Simulation summary

compound; symmetry; theory; result
tetragonal CaRh2Al2 intermetallic; P4/nmm; r²SCAN; "mean Bader charge (Ca) 1.43 e; mean Bader charge (Rh) -2.40 e; mean Bader charge (Al) 1.68 e"
monoclinic barium zinc germanide Ba2ZnGe2; C2/m; r²SCAN; "mean Bader charge (Ba) 1.18 e; mean Bader charge (Zn) -0.16 e; mean Bader charge (Ge) -1.11 e"
CaPd6Cu6; Immm; r²SCAN; "mean Bader charge (Ca) 1.41 e; mean Bader charge (Pd) -0.32 e; mean Bader charge (Cu) 0.09 e"
cubic Ta2NbW intermetallic; Fm-3m; r²SCAN; "mean Bader charge (Ta) 0.36 e; mean Bader charge (Nb) 0.31 e; mean Bader charge (W) -1.03 e"
tetragonal PtCu15Zn4 intermetallic; P4/mmm; r²SCAN; "mean Bader charge (Pt) -0.72 e; mean Bader charge (Cu) -0.01 e; mean Bader charge (Zn) 0.24 e"
orthorhombic Li3TaO4 (lithium orthotantalate); Pmn2_1; r²SCAN; "mean Bader charge (Li) 0.90 e; mean Bader charge (Ta) 2.80 e; mean Bader charge (O) -1.37 e"
tetragonal La5Si2Te; I4/mcm; r²SCAN; "mean Bader charge (La) 1.00 e; mean Bader charge (Si) -1.71 e; mean Bader charge (Te) -1.57 e"
tetragonal Ru2CuZn9 intermetallic; P4/mmm; r²SCAN; "mean Bader charge (Ru) -0.51 e; mean Bader charge (Cu) -0.15 e; mean Bader charge (Zn) 0.13 e"
hexagonal bismuth phosphate; P3_121; r²SCAN; "mean Bader charge (Bi) 2.16 e; mean Bader charge (P) 3.87 e; mean Bader charge (O) -1.51 e"
YMg2 Laves phase; -; r²SCAN; mean Bader charge (Y) 1.14 e
triclinic C12H10Cl2N2O6; P-1; r2SCAN+rVV10; "mean Bader charge (C) 0.63 e; mean Bader charge (H) 0.29 e; mean Bader charge (O) -1.24 e; mean Bader charge (N) -1.31 e; mean Bader charge (Cl) -0.22 e"
Th2CH2; P-3m1; r²SCAN; "mean Bader charge (Th) 1.85 e; mean Bader charge (C) -2.16 e; mean Bader charge (H) -0.77 e"
monoclinic potassium gallium arsenide K2Ga2As3; P2_1/c; r2SCAN+rVV10; "mean Bader charge (K) 0.77 e; mean Bader charge (Ga) 0.65 e; mean Bader charge (As) -0.94 e"
MgAs2; P21/c; r2SCAN+rVV10; "mean Bader charge (Mg) 1.58 e; mean Bader charge (As) -0.79 e"
hexagonal ordered Cu3Sn0.5Ge0.5; P-6m2; r²SCAN; "mean Bader charge (Cu) -0.02 e; mean Bader charge (Sn) 0.22 e; mean Bader charge (Ge) -0.13 e"
orthorhombic Mg3AgZn intermetallic; Cmcm; r²SCAN; "mean Bader charge (Mg) 1.24 e; mean Bader charge (Ag) -2.12 e; mean Bader charge (Zn) -1.61 e"